Computed values

We ran DFT-r2SCAN on a N dopant on a P site paired with a missing P atom (NP–VP) in cubic indium monophosphide [#216] (q = +1) (remark: such values missed their lab check, which had only other elements; one k-point can split like atoms by about 0.3 eV) and found that its initial-state chemical shift of the phosphorus 2p binding energy for one atom 6.2 Å from the centre of the defect, referenced to the perfect lattice is 0.18 eV.